Ba₃Au₂Zn₂As₄ [P3̄m1], uniaxially strained by +3% along [11̄00] | GGA-PBEsol | average volume per atom: 25.7 Å³/atom
SrCd₂SnSi [I4mm] | GGA-PBEsol (remark: without LO-TO splitting) | ω_max(Γ): 299 cm-1
CaSiF₆ [Fm3̄m] | r2SCAN-L | theoretical band gap: 7.80 eV
ordered BaSe₀.₇₅Te₀.₂₅ [I4/mmm], uniaxial ε_[110] = +1%, ε_⊥ = 0 | r²SCAN | static relative permittivity: 13.4
InAl₃P₂As₂ [P4̄m2], uniaxially strained by +1% along [110] | GGA-PBEsol | E_strain: 0.502 meV per atom | uniaxial tensile stress (negative in compression): 0.725 GPa
ZnGa4As4S [R3m] | PET-OMAD-S (machine-learned potential) | average volume per atom: 22.1 Å³/atom
Ca₃Cd₂Al [P4/mmm] | PET-MAD-S 1.6 (machine-learned potential) | isotropic shear modulus μ (Hill approximation): 21.29 GPa | aggregate Young's modulus Y (VRH): 53.19 GPa | elastic constant C11: 49.29 GPa | elastic constant C12: 27.65 GPa | elastic constant C13: 29.07 GPa | elastic constant C33: 47.54 GPa
Ti₂Si₃C₅ [P3m1] | GGA-PBEsol | average volume per atom: 11.3 Å³/atom
NaLaHfO₄ [P4/nmm] | GGA-PBEsol | min. optical phonon freq. at Γ (imag. as negative): -66.43 cm-1 | average ε_∞: 4.018 | orientationally averaged refractive index in the long-wavelength limit: 2.005 | double refraction (n_e − n_o): -0.048
ordered Cs₁.₅Rb₀.₅Te [P4̄m2], +1.5% (001) biaxial strain, out-of-plane dimension fixed | PET-OMat-S (machine-learned potential) | min. optical phonon freq. at Γ (imag. as negative): 31.24 cm-1
Cu₂HgSiS₄ [I4̄2m] | r²SCAN | K_0: 81 GPa
ZnNi2Ga [P4/mmm] | GGA-PBEsol | average volume per atom: 11.7 Å³/atom
MnRh₂Al₃ [P4/mmm], at the lattice parameters of MnCo₂Al₃ | r2SCAN+SOC | net magnetic moment μ: 0.28 μB per atom
NBrCl [P1̄], +2.4% (100) biaxial strain, out-of-plane dimension fixed | HSE06+D3 | theoretical minimum direct band gap: 3.211 eV
ordered Mg₀.₅Hg₀.₅O [R3̄m] | MS0 | electron effective mass m*: 0.41 m0
Y₃RuNi₂ [P4/mmm], at the lattice parameters of Y₃RuAu₂ | GGA-PBEsol | product of resistivity and electron mean free path along the c direction: 10.94 10⁻¹⁶ Ω m²
TiZrSnS₆ [Cm], +1.6% isotropic strain within the (001) plane | TASK | theoretical band gap: 1.13 eV
Cs₃Bi₂Br₉ perovskite, -3% isotropic strain within the (0001) plane | GLLB-SC | theoretical minimum direct band gap: 4.336 eV; vs experiment: unstrained Cs3Bi2Br9 (P-3m1): band gap = 2.5 eV
WRu₂Ir [Ama2] | r²SCAN | dimensionless electron–phonon coupling λ_el-ph: 0.388 | electronic MFP λ_e (T = 300 K): 8.206 nm
Nb₆PdRh [Pm3̄] | optPBE-vdW | electronic density of states near the Fermi level (within about 0.4 eV): 1.043 states/eV per atom | alloy formation enthalpy from the Pm3̄n parent compounds Nb₃Rh and Nb₃Pd: -0.220 meV per atom
IrB [P63/mmc] | HSE | min. optical phonon freq. at Γ (imag. as negative): 160.9 cm-1
NaGaIn₂Br₆ [R3̄] | DD-PBE0 | theoretical band gap: 2.85 eV
SrAuCuGe₂ [I4̄m2] | GGA-PBEsol | electronic density of states near the Fermi level (within about 0.2 eV): 0.314 states/eV per atom | orientationally averaged unscreened plasma frequency: 5.678 eV | unscreened plasma energy in the basal plane: 5.073 eV | free-carrier plasma energy in the c direction: 6.727 eV | bulk resistivity × MFP, directional mean: 13.76 10⁻¹⁶ Ω m² | product of resistivity and electron mean free path in the ab plane: 16.33 10⁻¹⁶ Ω m²
hcp Cd, under an applied pressure of 3 GPa | r²SCAN (remark: without LO-TO splitting) | ω_max(Γ): 101 cm-1